Calculated properties

| crystal | case | functional | remark | EB(Y 3d5/2) − EB(substrate Y 3d5/2) [eV] | Y 3d5/2 BE shift from the substrate line (initial-state part only) [eV] | final-state contribution to the Y 3d5/2 core-level shift relative to the substrate peak [eV] |
|---|---|---|---|---|---|---|
| bare bixbyite Y2O3(111) | surface Y atom (bonded to 5 O, and to Cl of the adsorbate; 0.9 Å below the adsorbate-free surface's top heavy atom; one of 3 alike) beside reacted SiMe3Cl (split into C3H9Si (on O and Y) and Cl (on Y)), coverage 0.52 per nm² | r2SCAN ΔSCF on r2SCAN+rVV10 geometries | its lab check passed, but had no case like this; other products may be lower; less sure for a transition metal in a compound | 0.27 | 0.19 | 0.08 |